Calculated properties

crystal	symmetry	case	theory	result
In₂Al₂S₅O	No. 5	(100) surface, 13.6 Å slab	PBEsol	calculated Eg^dir 0.937 eV
Hg₂ZnS₂Se	No. 156	neutral V_{Se} center, supercell size: 24 atoms	PBE	average nearest-neighbor outward relaxation at the defect site -0.337 Å; largest displacement of a host atom 0.619 Å